{"compound": "amorphous In-Zn oxide (In:Zn = 1:2)", "system": "Zn atom (bonded to 4 O at 1.99 to 2.04 Å) (the higher in coupling of 2 such), defect-free, quenched sample 5", "method": "HSE06 on r2SCAN geometries", "remark": "such values missed their lab check; a learned potential made the glass", "quadrupole coupling C_Q of ⁶⁷Zn [MHz]": 17.8}
{"compound": "a-Ga-Zn-O (cation ratio Ga:Zn = 1:5)", "system": "Zn atom (bonded to 4 O at 1.88 to 2.12 Å), defect-free quenched configuration #3", "method": "r²SCAN", "remark": "such values missed their lab check; a learned potential made the glass", "quadrupole coupling C_Q of ⁶⁷Zn [MHz]": 25.4, "field-gradient asymmetry η": 0.45}
{"compound": "amorphous Ga-Zn oxide (Ga:Zn = 1:1)", "system": "Zn atom (bonded to 4 O; to 5 O without the defect; 2.06 Å from the defect) at an O vacancy (charge +2; the missing O was bonded to 2 Ga and 1 Zn; nearest metals Zn at 2.1 Å, Ga at 2.1 Å, Ga at 2.5 Å, Ga at 3.1 Å and Ga at 3.7 Å)", "method": "r²SCAN", "remark": "such values missed their lab check; a learned potential made the glass; includes a lasting rearrangement of the glass", "quadrupole coupling C_Q of ⁶⁷Zn [MHz]": 18.9, "field-gradient asymmetry η": 0.68}